monoclinic HfO₂ (P2₁/c), (Lu_Hf + Lu_Hf) complex, spin state with total moment 1 μB for defect charge -1 and 0 μB for defect charge -2, metastable form of the defect at charge -1
functional: HSE06
remark: one charge is never the lowest (negative U); the pair isn't bound at some charges; from an extrapolated curve; such values missed their lab check
Franck–Condon relaxation energy in charge state -1 after a vertical transition from charge state -2: 0.96 eV
Huang–Rhys factor S for relaxation in charge state -1 from the geometry of charge state -2: 32

α-Al2O3 (R-3c), W on Al's site, net spin 0 μB at charge +3 and 1 μB at charge +2
functional: HISS
remark: a lower state was found; such values missed their lab check
Franck–Condon relaxation energy in charge state +3 after a vertical transition from charge state +2: 1.30 eV
Huang–Rhys factor S for relaxation in charge state +3 from the geometry of charge state +2: 16
accepting-mode phonon energy ħΩ for charge state +3, along the +3/+2 configuration coordinate: 73 meV
Franck–Condon relaxation energy in charge state +2 after a vertical transition from charge state +3: 1.33 eV
Huang–Rhys factor S for relaxation in charge state +2 from the geometry of charge state +3: 17
accepting-mode phonon energy ħΩ for charge state +2, along the +3/+2 configuration coordinate: 72 meV